Calculated properties

At the r²SCAN+rVV10 level, sphalerite-type BeO with Zn occupying 8.33% of the cation sublattice (cell and ions relaxed to zero stress, single Be44Zn4O48 SQS cell) shows a Bader charge of Be (average) of 1.76 e, a Bader charge of Zn (average) of 1.28 e and a Bader charge of O (average) of -1.72 e.